Formula & Space group & System & Functional & Remark & Result \\
\hline
Y4RuPt3 & P4/mmm & - & HSE & - & calculated VBM–CBM gap 0.00 eV \\
monoclinic Fe5MnCoNi5 & #8 & - & PBEsol+DMFT & - & max. long-lived d moment (PM state) 2.516 μ_B; largest instantaneous d-electron local moment 3.038 μ_B \\
triclinic Pd2Co3NiSn8 & #1 & - & N12 & - & electronic density of states near the Fermi level (within about 0.4 eV) 0.608 states/eV per atom \\
Zr5FePt2 & Pbam & - & HSE & doubtful: it includes the strain energy of another functional's geometry & ΔE_f -0.53 eV/atom \\
tetragonal In2AsSb & #129 & (101)-oriented surface, slab thickness = 8.5 Å & r2SCAN+D3(BJ) & - & workfunction 4.12 eV \\
tetragonal CoPt4Pd & #123 & (110)-oriented surface, slab thickness = 5.8 Å & r²SCAN & - & average nearest-neighbor distance 2.652 Å; vertical distance between the film's topmost and bottommost nuclei 4.022 Å; minimum nearest-neighbour distance 2.549 Å \\
orthorhombic CoNiB & #43 & (010)-oriented surface, slab thickness = 6.9 Å & GGA-PBEsol & - & calculated VBM–CBM gap 0.00 eV \\
VInSbF6 & P3 & - & r2SCAN+rVV10 & - & unit-cell parameter a 5.842 Å; lattice constant c 4.901 Å \\
monoclinic CoAgRu & #10 & - & GGA-PBEsol & - & mean atomic volume 13.6 A^3/atom \\
hexagonal LaPtAs & #194 & neutral As vacancy (V_As), 36-atom supercell & GGA-PBEsol & - & electronic density of states near the Fermi level (within about 0.4 eV) 0.351 states/eV per atom \\
orthorhombic MgCd3Te4 & #38 & S substitutional on Te (S_Te) (next to 2 Cd and 2 Mg), substituted fraction x = 1/16 & GGA-PBEsol & - & calculated largest energy gap near the Fermi level 0.967 eV; calculated HOMO-LUMO energy gap ΔE_HL 0.967 eV \\
monoclinic Cd4Hg3Te7 & #5 & Se substitutional on Te (Se_Te) (site 5 of 7), substituted fraction x = 1/14 & HSE & - & calculated largest energy gap near the Fermi level 0.688 eV; calculated HOMO-LUMO energy gap ΔE_HL 0.688 eV \\
trigonal MgCd3Se2Te2 & #156 & S substitutional on Se (S_Se) (site 1 of 4), substituted fraction x = 1/12 & r²SCAN & - & substitution energy E_sub -0.02 eV \\
triclinic Au13Cu2 & #2 & In substitutional on Au (In_Au) (site 6 of 7), substituted fraction x = 1/26 & r2SCAN+SOC & - & electronic density of states near the Fermi level (within about 0.4 eV) 0.276 states/eV per atom \\
trigonal CdHg5Te6 & #157 & - & HSE & - & mean atomic volume 35.3 A^3/atom \\
monoclinic La5YC3Se3 & #8 & - & r²SCAN & - & crystallographic density D_x 6.060 g/cm³; average nearest-neighbor distance 2.699 Å; unit-cell parameter a 6.923 Å; lattice parameter b 12.00 Å; lattice constant c 7.356 Å; β angle of the conventional unit cell 108.6 degrees \\
tetragonal Ca2LaIn9 & #123 & Zn substitutional on In (Zn_In) (site 4 of 4), substituted fraction x = 1/18 & r²SCAN & - & substitution energy E_sub 0.55 eV \\
beta-barium hexafluorozirconate & - & (110)-oriented surface, slab thickness = 6.3 Å & HSE & - & average nearest-neighbor distance 2.114 Å; vertical distance between the film's topmost and bottommost nuclei 5.442 Å; minimum nearest-neighbour distance 2.009 Å \\
trigonal Co2NiCu3 & #156 & (11-20)-oriented surface, slab thickness = 3.7 Å & GGA-PBEsol & - & electronic density of states near the Fermi level (within about 0.2 eV) 1.058 states/eV per atom; spin polarisation in the vicinity of the Fermi level -68.21 %; largest local magnetic moment (spin contribution) 1.941 μ_B \\
tetragonal TiPd2 & #139 & (001)-oriented surface, slab thickness = 8.6 Å & GGA-PBEsol & - & workfunction 4.77 eV \\
trigonal LiTl2GaF6 & #164 & - & GGA-PBEsol & without LO-TO splitting & highest-frequency Γ mode without LO–TO splitting 558 1/cm \\
TaRh3 & R-3m & - & HSE & doubtful: it includes the strain energy of another functional's geometry & ΔE_f -0.78 eV/atom \\
rhombohedral Mn3Fe4 & #146 & Pt substitutional on Fe (Pt_Fe) (site 2 of 2), substituted fraction x = 1/20 & GGA-PBEsol & doubtful & largest local magnetic moment (spin contribution) 2.189 μ_B \\
RhAsP & P21/c & - & r²SCAN & - & reciprocal of the direction-averaged inverse hole effective mass 0.257 m₀; median optical transition energy 3.134 eV \\
PdAuIn2 & - & (110) film, about 12 Å thick & GGA-PBEsol & - & workfunction 4.50 eV \\
PdGa & P213 & (001) surface, 7.3 Å film & GGA-PBEsol & - & calculated VBM–CBM gap 0.00 eV \\
tetragonal CaNiGe & #129 & (100)-oriented surface, slab thickness = 8.3 Å & HSE & - & electronic density of states near the Fermi level (within about 0.2 eV) 0.462 states/eV per atom \\
orthorhombic SrCa2ZnO4 & #63 & Ga substitutional on Zn (Ga_Zn), 16.7% Ga-doped & r²SCAN & - & unit-cell parameter a 3.400 Å; lattice parameter b 11.44 Å; lattice constant c 11.70 Å; average distance from the dopant site to its 4 nearest neighbors 1.888 Å; relative change in volume per atom 1.045 % \\
monoclinic Ga4Al4N5As3 & #8 & neutral Al vacancy (V_Al) (next to 4 N), 32-atom cell, chemical potentials of the pure elements & TM & doubtful: it includes the strain energy of another functional's geometry & energy of formation 0.54 eV \\
tetragonal TaTi4C5 & #87 & (001)-oriented surface, slab thickness = 8.7 Å & HSE & - & workfunction 4.10 eV \\
Sr4S3 & R-3m & (10-11) surface, 3.6 Å film & HSE & doubtful: it includes the strain energy of another functional's geometry & surface energy 0.62 J/m2 \\
rhombohedral TlAsTe2 & #160 & neutral As antisite on the Te site (As_Te) (site 2 of 2), 28-atom supercell & r²SCAN & - & mean radial shift ⟨Δr⟩ of the defect's first neighbours (negative if inward) -0.282 Å; largest atomic shift in the host crystal 0.347 Å \\